When SnPbSeTe [P4/nmm, tetragonal] is calculated with PET-MAD-S 1.6 (machine-learned potential) (remark: doubtful: it includes the strain energy of another functional's geometry), the formation energy is -0.5 eV/atom.

We ran DFT (r2SCAN) on HfSnPtTe6 [Cm, monoclinic] and found that its formation energy is -0.5 eV/atom.

We ran PBE+U on EuSn2Si2 [P4_2mc, tetragonal] and found that its formation energy is 0.0 eV/atom.

We ran DFT (PBEsol) on Mn2Zn5Ga [Pbam] and found that its formation energy is -0.1 eV/atom.

When Ba2VO4 [I4/mmm, tetragonal] is calculated with DFT (r2SCAN), the formation energy is -3.0 eV/atom.

We ran DFT (PBEsol) on LiInGeS4 [I-4] and found that its formation energy is -0.7 eV/atom.

When Zr2Ge [P4/nmm, tetragonal] is calculated with hybrid DFT (HSE06) (remark: doubtful: it includes the strain energy of another functional's geometry), the formation energy is -0.7 eV/atom.

We ran PET-OMat-S (machine-learned potential) on Ti3Ni2Al [P4/mmm, tetragonal] and found that its formation energy is -0.4 eV/atom.

We ran PET-OMat-S (machine-learned potential) on U2Fe2Sn [P4/mbm] and found that its formation energy is -0.2 eV/atom.

We ran DFT (r2SCAN) on Ca2SnBiO6 [R3, rhombohedral] and found that its formation energy is -2.2 eV/atom.

When Na2ScBiSe2S2 [P2/m] is calculated with optPBE-vdW, the formation energy is -1.3 eV/atom.

We ran MACE-MPA-0 (machine-learned potential) on Ba3GeSe4 [P4/mmm] and found that its formation energy is -1.5 eV/atom.

When ordered Mo3Sn0.5Si0.5 [P4/mmm, tetragonal] is calculated with hybrid DFT (HSE06), the formation energy is 0.1 eV/atom.

We ran DFT (PBEsol) on Nb2TiTa2C5 [R3m, rhombohedral] and found that its formation energy is -0.7 eV/atom.

We ran hybrid DFT (HSE06) on V3IrN [Pm-3m] (remark: doubtful: it includes the strain energy of another functional's geometry) and found that its formation energy is -0.8 eV/atom.

We ran RPA@r²SCAN on cubic SrTaO3 and found that its formation energy is -3.1 eV/atom.

We ran MACE-MPA-0 (machine-learned potential) on Pb3SnSe4 [C2/m, monoclinic] and found that its formation energy is -0.5 eV/atom.

When CaGe2S3 [I4/mmm, tetragonal] is calculated with PET-OMAD-S (machine-learned potential), the formation energy is -0.9 eV/atom.

When RhCuF6 [Cm] is calculated with DFT (LDA) (remark: doubtful: it includes the strain energy of another functional's geometry), the formation energy is -1.7 eV/atom.

When Co3As [Pm-3n, cubic] is calculated with hybrid DFT (HSE06) (remark: doubtful: it includes the strain energy of another functional's geometry), the formation energy is 0.0 eV/atom.

When UCd2P2O10 [C2/m] is calculated with DFT (r2SCAN), the formation energy is -2.4 eV/atom.

When Mn2PtIn [F-43m, cubic] is calculated with DFT (PBEsol), the formation energy is -0.1 eV/atom.

We ran DFT (r2SCAN) on Cs3SO4Cl [P-43m, cubic] and found that its formation energy is -2.0 eV/atom.

We ran r²SCAN+SOC on Zr4Ti4CuAg3 [I4mm] and found that its formation energy is 0.0 eV/atom.